| Compound | Symmetry | Functional | Lowest zone-centre optic mode frequency (negative when imaginary) [cm⁻¹] |
|---|---|---|---|
| InBSBr4 | F-43m, No. 216 | DFT-PBE | -79.48 |